- MnB2SnO6 (R-3): LDA largest local magnetic moment (spin contribution) 4.810 Bohr magnetons